Calculated properties

Cu15B16HSe31S (No. 1) was studied in r2SCANh, where its volume equals 16.7 Å³/atom.